DFT results

transition-state theory on optB88-vdW//r²SCAN+rVV10 (no better than guessing on published processes) predicts that the initial uptake of Mo(CO)6 after the inhibitor benzotriazole (100 Pa; a layer with a one-molecule gap in each cell wherever it stays) on clean Mo(110) vs. amorphous SiO2 with 4.1 OH/nm² (P_prec = 10 Pa) (remark: r2SCAN+rVV10 missed its lab check on sticking probabilities; first steps on ideal surfaces, not a film's selectivity; one patch of a glass that a learned potential made; the slab has a lower form; this approach missed its lab check on selectivity; uptake on Mo(110) may be too high; uptake on SiO2 may be too low) has a log10(R_Mo(110)/R_SiO2) for uptake at 150 °C of 7.1, a log10(R_Mo(110)/R_SiO2) for uptake at 250 °C of 9.5 and a log10(R_Mo(110)/R_SiO2) for uptake at 350 °C of 8.5.